First-principles data

| formula | space group | method | enthalpy of mixing ΔH_mix from the Pm end members Ga3SiCN3 and Ga3SiCP3 [meV atom⁻¹] |
|---|---|---|---|
| Ga3SiCPN2 | Pm | RPA@r2SCAN | 149.1 |